* low-density amorphous InGaZnO4 (5.53 g/cm³), O atom (bonded to 1 In, 1 Ga and 1 Zn; to 1 In, 1 Ga and 2 Zn without the defect; 1.64 Å from the defect) at interstitial H (charge +1; as a hydroxyl; nearest metals Ga at 2.5 Å, In at 2.7 Å, In at 2.7 Å, In at 2.8 Å and Zn at 3.1 Å): HSE06 on r2SCAN geometries (remark: such values missed their lab check; a learned potential made the glass; the sign means little, as η is near 1) ¹⁷O quadrupole coupling constant (C_Q) -4.25 MHz
* gas-phase reaction AlH2(iBu) → AlH + isobutane: PBE0-D3(BJ) (remark: not checked against measurements) enthalpy change of the reaction at 298 K 110.4 kJ mol⁻¹, entropy of reaction, ΔS_rxn (T = 298 K, P = 1 bar) 126 J/(mol K)
* gaseous SiF2(NCO), name: difluoro(isocyanato)silicon: PBE0-D3(BJ)//ωB97X-D3(BJ) (remark: not checked against measurements) vertical ionization energy 9.85 eV, adiabatic IE 8.37 eV, EA_v 1.58 eV, EA_adiab 2.45 eV, first VDE of the corresponding monoanion 3.34 eV
* extra In atom in amorphous sp²-bonded BN, mean over the most stable site of each cell: DFT (r2SCAN) (remark: not checked against measurements; the glass is a bond-switching model; charge or spin leaves the guest in some cells; inside a band) transition level ε(2+/+) measured from the VBM -0.54 eV
* near-interface Ge DB (three Ge back bonds) with extra F in Al2O3/Ge(001), 0.3 Å beneath the top (001) surface of Ge in contact with Al2O3, interface 1: DFT (r2SCAN) (remark: one site in one model; includes a wider rearrangement of the stack; the site was built around H, so may be tight; a lower structure may be missing; the passivant also bonds to other atoms; not checked against measurements) binding energy referenced to a single F atom in vacuum (p-type limit with EF at the Ge VBM, positive for exothermic binding) 4.08 eV, binding energy referenced to a single F atom in vacuum (Fermi level midway between the Ge VBM and CBM, positive for exothermic binding) 4.21 eV, F detachment energy to a free atom (electron chemical potential at the Ge conduction band bottom, positive if bound) 4.35 eV
* amorphous oxide with a metal composition of In:Ga:Zn = 3:1:1, In atom (bonded to 6 O; 2.89 Å from the defect) at interstitial H (charge +1; as a hydroxyl; nearest metals In at 2.4 Å, In at 2.8 Å, Zn at 2.8 Å, In at 2.8 Å and In at 2.9 Å): DFT (r2SCAN) (remark: not checked against measurements; a learned potential made the glass; without the cell's charged background, about 0.2 eV higher per unit of positive charge; with the core hole its sign may differ) In 1s BE shift (initial state only) vs. mean In BE of the defect-free film 0.10 eV, initial-state contribution to the In 1s binding energy shift, referenced to the same atom with no defect present 0.18 eV
* reaction cyclo[CH2CH2CH2CHCHCH]* → chd* + H* on Mo/N-terminated β-Mo2N(001), chd: 1,3-cyclohexadiene: harmonic transition-state theory on r2SCAN+rVV10//rev-vdW-DF2 (remark: the same calculation in rev-vdW-DF2 missed its lab check on barriers) log10(kf/s⁻¹) at 200 °C 9.4, log10(kf/s⁻¹) at 300 °C 10.1, log10(kf/s⁻¹) at 400 °C 10.6, 300 °C reverse rate constant per site at unit coverages, log10(k/s⁻¹) 6.0
* Mo(110) with one threefold-site O atom per two top-layer Mo atoms (2×1 periodicity), B atom (bonded to 4 H and B; 1.9 Å above the adsorbate-free surface's top heavy atom) of intact adsorbed B2H6, surface coverage 0.89 nm⁻²: r2SCAN ΔSCF on r2SCAN+rVV10 geometries (remark: its lab check passed, but had no case like this; at best metastable, as a reacted form is lower) binding energy of the B 1s photoemission line (zero at the Fermi level, calibrated using one measured line) 190.03 eV